First-principles data

Calculations on Po₂Rb₃TaTe₂ [Fmm2, #42] with WC yield an electron effective mass m* of 0.82 mₑ. Calculations on MnCr2Se4 [P-1] with DFT (r2SCAN) (remark: doubtful) yield a mean atomic volume of 20.3 Å³/atom.